Calculated properties

Formula; System; Theory; Remark; Result
bromine–zirconium neutral-atom pair in isolation; pair energy minus the sum of the isolated-atom energies, lowest state found; scalar-relativistic LDA; not checked against measurements; interaction energy at a separation of 2.2 Å -4.702 eV
hydrogen–krypton neutral-atom pair in isolation; pair energy minus the sum of the isolated-atom energies, lowest state found; scalar-relativistic LDA; not checked against measurements; "interaction energy at a separation of 0.6 Å 57.34 eV; interaction energy at a separation of 0.7 Å 34.90 eV; interaction energy at a separation of 0.8 Å 21.63 eV; interaction energy at a separation of 0.9 Å 13.78 eV; interaction energy at a separation of 1 Å 9.071 eV; interaction energy at a separation of 1.1 Å 6.163 eV"
argon–arsenic neutral-atom pair in isolation; pair energy minus the sum of the isolated-atom energies, lowest state found; scalar-relativistic MP2; not checked against measurements; "interaction energy at a separation of 1.5 Å 15.19 eV; interaction energy at a separation of 1.6 Å 10.59 eV; interaction energy at a separation of 1.8 Å 5.570 eV; interaction energy at a separation of 2 Å 3.394 eV; interaction energy at a separation of 2.2 Å 2.464 eV; interaction energy at a separation of 2.4 Å 1.458 eV"
an isolated pair of neutral Ti and Ag atoms; lowest electronic state found, relative to the separate atoms; scalar-relativistic CCSD(T); not checked against measurements; interaction energy at a separation of 2.4 Å -0.973 eV
iron–gallium neutral-atom pair in isolation; pair energy minus the sum of the isolated-atom energies, lowest state found; scalar-relativistic CCSD(T); not checked against measurements; "interaction energy at a separation of 2 Å 0.013 eV; interaction energy at a separation of 2.2 Å -0.696 eV"
boron–arsenic neutral-atom pair in isolation; pair energy minus the sum of the isolated-atom energies, lowest state found; scalar-relativistic MP2; not checked against measurements; "interaction energy at a separation of 1.4 Å 1.001 eV; interaction energy at a separation of 1.5 Å -0.975 eV; interaction energy at a separation of 1.6 Å -2.051 eV"
scandium–technetium neutral-atom pair in isolation; pair energy minus the sum of the isolated-atom energies, lowest state found; scalar-relativistic MP2; not checked against measurements; "interaction energy at a separation of 0.9 Å 172.8 eV; interaction energy at a separation of 1 Å 101.7 eV; interaction energy at a separation of 1.1 Å 59.83 eV; interaction energy at a separation of 1.2 Å 34.01 eV; interaction energy at a separation of 2 Å -3.102 eV"
iron–silver neutral-atom pair in isolation; pair energy minus the sum of the isolated-atom energies, lowest state found; scalar-relativistic LDA; not checked against measurements; "interaction energy at a separation of 1.3 Å 31.43 eV; interaction energy at a separation of 1.4 Å 19.62 eV; interaction energy at a separation of 1.5 Å 12.07 eV; interaction energy at a separation of 1.6 Å 7.001 eV; interaction energy at a separation of 1.8 Å 1.330 eV; interaction energy at a separation of 2 Å -1.006 eV"
cobalt–lutetium neutral-atom pair in isolation; pair energy minus the sum of the isolated-atom energies, lowest state found; scalar-relativistic CCSD(T); "not checked against measurements; less sure, as one determinant describes the pair poorly"; "interaction energy at a separation of 0.8 Å 366.6 eV; interaction energy at a separation of 0.9 Å 207.2 eV; interaction energy at a separation of 1 Å 120.3 eV; interaction energy at a separation of 1.1 Å 70.45 eV; interaction energy at a separation of 1.2 Å 40.81 eV; interaction energy at a separation of 1.3 Å 22.93 eV"
palladium–rhenium neutral-atom pair in isolation; pair energy minus the sum of the isolated-atom energies, lowest state found; scalar-relativistic MP2; "not checked against measurements; lacks spin-orbit coupling, which matters here"; interaction energy at a separation of 2.2 Å -1.214 eV
chromium–thallium neutral-atom pair in isolation; pair energy minus the sum of the isolated-atom energies, lowest state found; scalar-relativistic ωB97M-V; "not checked against measurements; lacks spin-orbit coupling, which matters here"; "interaction energy at a separation of 1 Å 181.5 eV; interaction energy at a separation of 1.1 Å 120.4 eV; interaction energy at a separation of 1.2 Å 81.58 eV; interaction energy at a separation of 1.3 Å 55.24 eV; interaction energy at a separation of 1.4 Å 37.40 eV; interaction energy at a separation of 1.5 Å 25.18 eV"
beryllium–iridium neutral-atom pair in isolation; pair energy minus the sum of the isolated-atom energies, lowest state found; scalar-relativistic Hartree-Fock; not checked against measurements; "interaction energy at a separation of 0.45 Å 673.3 eV; interaction energy at a separation of 0.5 Å 491.2 eV; interaction energy at a separation of 0.6 Å 276.2 eV"